Computed values

According to HSE06 hybrid DFT, W4Ta3La7O30 (space group P-1) has a formation energy of -3.1 eV per atom. At the r²SCAN+U level, TiWO4 (space group I41/amd) shows a formation energy of -2.5 eV per atom. According to r2SCAN meta-GGA, ZnHo5Se4 (space group I4/m) has a formation energy of -1.7 eV per atom. According to r²SCAN+rVV10, CdTl2SiTe4 (space group I-42m) has a formation energy of -0.3 eV per atom. According to r2SCAN meta-GGA, ZnFe9Ge2 (space group P4/mmm) has a formation energy of -0.1 eV per atom. According to r2SCAN meta-GGA, Mo12Co17 (space group R3m) has a formation energy of 0.4 eV per atom. At the r2SCAN meta-GGA level, BeTaB (space group P-6m2) shows a formation energy of -0.7 eV per atom. According to r2SCAN meta-GGA, ZnNi2Si2 (space group P-3m1) has a formation energy of -0.4 eV per atom. According to DFT (PBEsol), BaSn2Bi (space group Cm) has a formation energy of -0.5 eV per atom. According to r2SCAN meta-GGA, ZnAl2Te4 (space group I-4) has a formation energy of -0.6 eV per atom. According to r²SCAN+rVV10, BiAuK2 (space group Cmcm) has a formation energy of -0.5 eV per atom. At the r2SCAN meta-GGA level, VBa2N3 (space group Cmce) shows a formation energy of -1.3 eV per atom. According to HSE06 hybrid DFT, Ti5CaSr2Ba2O15 (space group Amm2) has a formation energy of -3.2 eV per atom. At the rev-vdW-DF2 level, Cu4KAs2 (space group R-3m) shows a formation energy of -0.2 eV per atom. At the r²SCAN+U level, Fe8MnZn3O16 (space group R3m) shows a formation energy of -1.7 eV per atom. At the r2SCAN meta-GGA level, In8SiO14 (space group Pmc21) shows a formation energy of -1.8 eV per atom. At the r2SCAN meta-GGA level, Hf3ZrN2 (space group C2/m) shows a formation energy of -1.4 eV per atom. At the r2SCAN meta-GGA level, Ga2Zn3CdAg2S8 (space group P1) shows a formation energy of -0.8 eV per atom. According to HSE06 hybrid DFT, Cl (space group Cmce) has a formation energy of 0.0 eV per atom. According to r2SCAN meta-GGA, TaZnO3 (space group P-1) has a formation energy of -2.4 eV per atom. According to r2SCAN meta-GGA, Co4Tc3Ge (space group I4/mmm) has a formation energy of 0.1 eV per atom. At the r2SCAN meta-GGA level, Cs2GeTe3O12 (space group R-3m) shows a formation energy of -1.4 eV per atom. At the r2SCAN meta-GGA level, Rh5SrP2 (space group Immm) shows a formation energy of -0.8 eV per atom. According to r²SCAN+U, La4Ni3O8 (space group I4/mmm) has a formation energy of -2.7 eV per atom.